compound, system, theory, remark, ⁶⁷Zn electric quadrupole coupling e²qQ/h [MHz]
ZnO, "N_O–V_Zn, charge 0, spin 1/2, about C1 symmetry, nucleus: Zn with 3 O at 1.96 to 1.99 Å and 1 N at 1.99 Å, 1.99 Å from the atom with the most spin", PBEsol on HSE06 geometries, "this charge is never the stable one; the sign means little, as η is near 1", 16.6